DFT results

clean Ru(0001), surface Ru atom (bonded to 9 Ru, and to F of the adsorbate; level with the adsorbate-free surface's top heavy atom; one of 2 alike) beside intact adsorbed hexafluorobutadiene, coverage = 0.99/nm2
functional: RPBE ΔSCF on r2SCAN+rVV10 geometries
remark: its lab check passed, but had no case like this
core-level Ru 3d5/2 binding energy (from the Fermi level, calibrated to one measured line): 279.68 eV
core-level Ru 3d5/2 binding-energy shift (relative to the substrate's own line): -0.31 eV